Calculated properties

When the reaction O-Mn(EtCp)* + HCOOH → O-Mn(O2CH)* + EtCpH (co-reactant's ligand exchange; following O-H* + Mn(EtCp)2 → O-Mn(EtCp)* + EtCpH; the grafted Mn is bonded to one O and one OH of the surface) on α-cristobalite SiO$_2$(101) surface with a single-silanol density of 4.9 nm⁻² (lateral cell area of 1.63 nm²) is calculated with HSE06-D3(BJ)//r2SCAN+rVV10 (remark: not checked against measurements), the ΔE$_{ads}$ before reaction (negative if bound) is -0.96 eV, the energy of reaction between isolated reactants and isolated products is -0.36 eV, the reaction energy ΔE, separated reactants → adsorbed products (before desorption) is -1.24 eV and the desorption energy of the gaseous product is 0.88 eV.